compound	space group	case	theory	remark	result
MgTi2O2(PO4)2	P21/c	electrons	HSE06+SOC	The electrons are so heavy that they may hop rather than move in bands, which the calculation assumes	Seebeck coefficient (1e+18 cm⁻³ doping, 300 K) -691 μV/K; Seebeck coefficient (1e+19 cm⁻³ doping, 300 K) -493 μV/K; Seebeck coefficient (1e+20 cm⁻³ doping, 300 K) -298 μV/K; Seebeck coefficient (1e+21 cm⁻³ doping, 300 K) -120 μV/K
CaSn4Te5	Immm	electrons	r2SCAN+SOC	The undoped crystal's own electrons and holes change the coefficient by 10 μV/K or more up to 10¹⁸ per cm³ at 600 K and up to 10¹⁹ at 900 K, and the second set's often at heavier doping and lower temperature too. Those values, of which some even have their sign reversed, hang on the gap, and on giving electrons and holes the same relaxation time. r2SCAN usually makes a gap too narrow. HSE06 gives these bands a gap of 0.40 eV	maximum power factor per unit relaxation time (PF/τ) for Seebeck magnitudes ≥ 100 μV/K at 600 K 56 ×10¹⁰ W/(m K² s)
Y7BiP5	Cmcm	-	r2SCAN+rVV10	-	principal component of the electric field gradient at the bismuth site -27.7 ×10²¹ V/m²; EFG asymmetry parameter η at the Bi site 0.53; unsigned quadrupole coupling constant (QCC) of Bi 283 MHz; Bi NQR frequency ν_NQR (highest line) 46.1 MHz
WO(P2O7)	C2/m	Nb_W center, in the growth that favours it most	r2SCAN+rVV10 with HSE06 band edges	further charges may be stable	defect formation energy at mid-gap 1.47 eV
Ba4Sn3O10	I4/mmm	Ba_i center, in the growth that favours it most	r2SCAN with HSE06 band edges	further charges may be stable	formation energy (charge +2, Fermi level at VBM) -0.52 eV; formation energy (charge +1, Fermi level at VBM) 2.54 eV; formation energy (charge 0, Fermi level at VBM) 5.66 eV
Li2Ag2TiS4	I-42m	-	r²SCAN	-	√⟨u²⟩ per Cartesian component for Li at 0 K 0.101 Å; √⟨u²⟩ per Cartesian component for Ag at 0 K 0.054 Å; √⟨u²⟩ per Cartesian component for Ti at 0 K 0.043 Å; √⟨u²⟩ per Cartesian component for S at 0 K 0.056 Å
LaMnInSe3	P21/m	-	r²SCAN	-	antiferromagnetic-to-paramagnetic transition temperature 60 K; magnon bandwidth 38 meV
WAl5	P6322	conduction-band electrons	HSE06+SOC	-	maximum PF/τ at 300 K 0.13 ×10¹⁰ W/(m K² s); maximum PF/τ at 600 K 0.29 ×10¹⁰ W/(m K² s)